Crystal & Functional & Remark & Energy of the segregated solute minus that at its most stable site in bulk Cu [eV] \\
\hline
diffusion of Si along the Σ9 (221)[1$\bar{1}$0] symmetric tilt grain boundary of fcc Cu & DFT-PBEsol & the same calculation in r2SCAN missed its lab check & -0.23 \\